Calculated properties

r²SCAN+U+rVV10 gives CaNi<sub>4</sub>O<sub>8</sub> in R-3m, rhombohedral a bulk modulus of 110 GPa.

r2SCAN meta-GGA gives Tm2ZrNi2 in C2/m a bulk modulus of 74 GPa.

r²SCAN+rVV10 predicts that CuGaTe<sub>2</sub> in Pna2<sub>1</sub>, orthorhombic has a bulk modulus of 57 GPa. When CuGaTe2 (chalcopyrite, I-42d) is measured, the bulk modulus is 44 GPa.

r²SCAN+rVV10 gives Y2MgNSe2F in P21/m a bulk modulus of 68 GPa.

r2SCAN meta-GGA gives NaCaSnSbO<sub>6</sub> in R-3, rhombohedral a bulk modulus of 101 GPa.

GGA-PBEsol gives La2AcS4 in Cmcm a bulk modulus of 70 GPa.

r²SCAN+rVV10 predicts that trigonal Ba2PdI2 in P-3m1 has a bulk modulus of 15 GPa.

r2SCAN meta-GGA gives Sc<sub>4</sub>Ti<sub>2</sub>C<sub>4</sub>NBr in P-3m1, trigonal a bulk modulus of 153 GPa.

r2SCAN meta-GGA predicts that KNaSrTaO4F in P21/c has a bulk modulus of 44 GPa.

r²SCAN+rVV10 gives NaTaTe<sub>2</sub> in P6<sub>3</sub>/mmc, hexagonal a bulk modulus of 54 GPa.

r²SCAN+rVV10 predicts that Ge<sub>2</sub>S<sub>3</sub> in Pnma, orthorhombic has a bulk modulus of 30 GPa.

r²SCAN+rVV10 gives SrY3Si4 in Pmmn a bulk modulus of 72 GPa.